DFT results

[rev-vdW-DF2] single Zn-for-Ti substitution 4.2 Å deep in the Si-terminated C49-TiSi2(021) slab, cell axes ordered a < c < b (remark: the real surface would probably be partly covered by its own adatoms): height of Zn relative to the top atomic plane of the clean surface = -3.84 Å, off-site relaxation distance of zinc = 0.39 Å, nearest Zn–Si separation = 2.46 Å, Bader charge of the zinc atom = 0.27 e, largest host-lattice atomic displacement u_max = 0.13 Å